crystal	symmetry	theory	remark	mixing energy relative to NaN₃ and KN₃ in the C2/m structure [meV/atom]
K₂NaN₉	C2/m	LDA	doubtful: it includes the strain energy of another functional's geometry	4.386